According to ωB97M(2)//PBE0-D3(BJ), gaseous WBr has an energy of the broken-symmetry quartet relative to the sextet of 74.5 kJ/mol.